Calculated properties

Within DFT (LDA), triclinic SnGeSi2O8 (P-1, #2) is found to have a directionally averaged hole effective mass (harmonic mean) of 1.345 m₀.